Task: estimate the r²SCAN result for AlB2-type ThAl2.
Answer: spin polarization P of the electric current (P < 0 for minority spin) 0.00 %, smallest principal plasma frequency 1.94 eV, free-carrier plasma frequency along the direction where it is highest 2.28 eV, ρ_0λ 57.3 10⁻¹⁶ Ω m², minimum ρλ over the transport axes 52.8 10⁻¹⁶ Ω m² and ρλ along the worst axis 68.9 10⁻¹⁶ Ω m²

Task: estimate the r²SCAN result for a (001)-oriented surface of tetragonal Ba3SrSn2RuO10 (P4/nmm) (remark: on (001), O next to Ba, H to O).
Answer: r²SCAN co-adsorption energy of adjacent H2O fragments -1.04 eV